First-principles data

At the rev-vdW-DF2//r²SCAN+rVV10 level, the etch step (*O)SiF3 + HF(g) → *OH + SiF4(g) (HF breaking the last Si-O back bond; once the site has reacted with 2 HF) on α-cristobalite SiO2(101) with 4.9 NH2 per nm² (1.63 nm² cell) (remark: not checked against measurements; a better way to the gas may need less; the surface is metastable, as it has a lower form) shows an E_des of the gaseous product of 0.40 eV.